Computed values

compound; space group; system; method; remark; result
monoclinic HfLa6Sc2; C2/m; C2/m configuration, 67% heteroatomic pairs; AM05; doubtful: it includes the strain energy of another functional's geometry; formation energy from the elements 0.12 eV atom⁻¹
In7P2As3Sb2; Cm; -; PET-OMat-S (machine-learned potential); -; elastic Debye temperature θD 229.7 K